When Ba$_{2}$CPNI$_{2}$ (No. 8) is calculated with PBEsol, the calculated band gap is 2.61 eV.
We ran mBJ on LiTaFeSn (F-43m) and found that its mean electron mass is 0.47 electron masses.
We ran OFR2 on MgTaAu2 (P4/mmm) and found that its volume is 17.0 Å³ per atom.
When Rh2PtTi4 (R-3m) is calculated with r2SCAN, the volume is 16.1 Å³ per atom.
We ran r2SCAN on Hf2Zr2CuZnGa2 (R3m) (4 + 4 superlattice) and found that its volume is 17.9 Å³ per atom.
When Au$_{3}$Pd$_{3}$Mo$_{2}$ (No. 59) (2/2 SL) is calculated with EAM (force field), the volume is 16.4 Å³ per atom.
When AgKCsF$_{5}$ (No. 47) (1/1 SL) is calculated with PET-MAD-S 1.6 (machine-learned potential), the elastic Debye temperature is 157.6 K.
When MnCu4ZnAl2 (P4/mmm) is calculated with vdW-DF-cx (remark: doubtful: it includes the strain energy of another functional's geometry), the energy of formation is -0.16 eV per atom.